Computed values

Y2C3N6 in C2/m | DFT (r2SCAN) (remark: doubtful) | hole mass (harmonic mean over directions): 1.562 m_e
BaCaH2O2At2 in Cm | HSE03 | hole mass (harmonic mean over directions): 0.881 m_e | shear modulus (Hill average): 6.31 GPa | Young's modulus (Hill average): 17.25 GPa | highest zone-centre vibration of the computed cell: 3810 cm⁻¹ | energy of mixing from CaHOAt and BaHOAt in the C2/m structure: 14.04 meV/atom | Poisson's ratio (Hill average): 0.367
KCaAt3 in P63/mmc | HLE17 | hole mass (harmonic mean over directions): 1.166 m_e
BaTa2O6 in Pbam | LAK | hole mass (harmonic mean over directions): 1.852 m_e